Q: What does LDA give for the Na$_{3}$CoO$_{2}$(100) surface in P4$_{2}$/mnm (film thickness 13.9 Å)?
A: The largest local magnetic moment (spin contribution) is 1.746 μ_B.

Q: What does HSE give for MnFeCu$_{4}$Ga$_{6}$ in I4/mmm?
A: The density of electronic states g(E) within roughly 0.4 eV on either side of the Fermi level is 0.197 states/eV per atom, the spin polarisation of the electronic states near the Fermi level is -4.22 % and the largest local magnetic moment (spin contribution) is 3.417 μ_B.

Q: What does r²SCAN give for the Hf$_{4}$InSn(101) surface in P4/mcc (film thickness 4.3 Å)?
A: The work function is 4.13 eV.

Task: estimate the r²SCAN result for the Rh$_{3}$CoGa$_{4}$(110) surface in P4/mmm (film thickness 6.3 Å).
Answer: calculated E$_{g}$ 0.00 eV

Task: estimate the r²SCAN result for the RbGdTe$_{4}$(100) surface in P4/nbm (film thickness 10.1 Å).
Answer: electron affinity χ 3.68 eV

Task: estimate the GAM result for a two-dimensional structure of Hf$_{3}$VTe$_{8}$ in R$\bar{3}$m (2 ML).
Answer: density of electronic states g(E) within roughly 0.2 eV on either side of the Fermi level 0.479 states/eV per atom and spin polarisation of the electronic states near the Fermi level 61.52 %

Task: estimate the GFN1-xTB (tight binding) result for B$_{\mathrm{C}}$ (site 1 of 3) in Ge$_{2}$Si$_{3}$C$_{3}$ in Pm (1 out of 12).
Answer: density of electronic states g(E) within roughly 0.4 eV on either side of the Fermi level 0.093 states/eV per atom

Task: estimate the HISS result for Ru$_{\mathrm{Hf}}$ in 1T-HfSe$_{2}$ in P$\bar{3}$m1 (with 25% ruthenium) (remark: doubtful).
Answer: calculated widest DOS gap near the Fermi level E$_{F}$ 0.265 eV
Measurements on undoped HfSe2 (P-3m1) find a band gap of 1.13 eV.

Q: What does HSE give for V$_{\mathrm{Sr}}^{×}$ in SrRuGe$_{3}$ in P6$_{3}$/mmc (30-atom host supercell)?
A: The density of electronic states g(E) within roughly 0.4 eV on either side of the Fermi level is 0.330 states/eV per atom.

Task: estimate the r²SCAN result for MnFePd$_{4}$Al$_{8}$ in P2/m.
Answer: V/N 15.0 Å3/atom

Q: What does r²SCAN give for V substituting for Pd in TiPd2 in I4/mmm (1 in 18)?
A: The substitutional energy is 0.97 eV.

Task: estimate the GGA-PBEsol result for Pd$_{2}$AuCu$_{9}$ in P4/mmm.
Answer: density of electronic states g(E) within roughly 0.4 eV on either side of the Fermi level 0.307 states/eV per atom